Simulation summary

At the HSE level, a pair made of Cd on the Ga site and Fe on the Ga site in GaN (charge -1, spin 5/2, about Cs symmetry, nucleus: Ga with 4 N at 1.94 to 1.95 Å, 3.17 Å from the atom with the most spin, mean of 2 alike, the lower in isotropic coupling's size of 2 such) (remark: the isotropic part lacks core polarization) shows a ⁶⁹Ga A-tensor eigenvalue of least magnitude of 4.53 MHz, a ⁶⁹Ga A-tensor eigenvalue of intermediate magnitude of 5.30 MHz and a largest-magnitude principal value of the ⁶⁹Ga hyperfine tensor of 7.41 MHz.